{"formula": "BaSc4Al5", "sg": "P4/mmm", "case": "(110) surface, 9.8 Å film", "xc": "rev-vdW-DF2", "theoretical band gap [eV]": 0.00}
{"formula": "Sc5As4Se", "sg": "I4/m", "xc": "r2SCAN-L", "density of states within about 0.2 eV of the Fermi level [states/eV per atom]": 0.231}
{"formula": "CoMoTaTi", "sg": "F-43m", "xc": "DFT (PBEsol)", "volume [Å³ per atom]": 14.5}
{"formula": "FeRbCsH4", "sg": "I-4m2", "xc": "r2SCAN+rVV10", "net moment [μB per atom]": 0.29}
{"formula": "TiNb2Ba3O9", "sg": "P-3m1", "case": "neutral vacancy on the barium sublattice (site 1 of 2), 30-site supercell, all Δμ = 0 relative to the elemental phases", "xc": "HSE06 hybrid DFT", "remark": "doubtful: it includes the strain energy of another functional's geometry", "defect formation energy [eV]": 3.02}
{"formula": "rutile germanium dioxide", "sg": "P4_2/mnm", "case": "sodium dopant on a germanium site, 1 of 16 replaced", "xc": "r2SCAN meta-GGA", "substitution energy [eV]": 7.94}
{"formula": "Zn2Zr3Sc2 (11-20)", "sg": "R3m", "case": "slab thickness = 11.9 Å", "xc": "BEEF-vdW", "density of states within about 0.2 eV of the Fermi level [states/eV per atom]": 1.067}
{"formula": "RuKO3", "sg": "P2_1/c", "xc": "HSE06 hybrid DFT", "volume [Å³ per atom]": 20.2}
{"formula": "LaB4C4", "sg": "P-6m2", "xc": "optPBE-vdW", "energy of formation [eV per atom]": -0.21}
{"formula": "uranyl fluoride", "case": "nanosheet", "xc": "HISS", "ionization potential [eV]": 11.15}
{"formula": "SnCuPt4", "sg": "C2/m", "xc": "TASK", "theoretical band gap [eV]": 0.00}
{"formula": "Al2RhRu2Nb (110)", "sg": "P4mm", "case": "slab thickness = 6.5 Å", "xc": "HSE06 hybrid DFT", "work function [eV]": 4.67}